Calculated properties

compound  system  method  remark  relative energy of the transition state (zero: separated neutral dangling bond and HF gas molecule) [eV]
near-interface Ga dangling bond backed by three N, Si3N4 on the polar faces of GaN  0.6 Å into the GaN from interface 1, the Ga face, (0001), of GaN against Si3N4, total charge 0, reaction: Ga• + HF → Ga-F + H  RPBE  one path at one site in one model; the released atom ends up bonded, not free; an end point may not be fully relaxed; more than one step, with one saddle converged; not checked against measurements  1.43
Ge DB backed by three Ge atoms near the Ge(001)/SiO2 interface  1.1 Å into the Ge from interface 2, total charge 0, reaction: Ge• + HF → Ge-F + H  LC-ωPBE  one path at one site in one model; a route with other bond changes is lower; not checked against measurements  2.10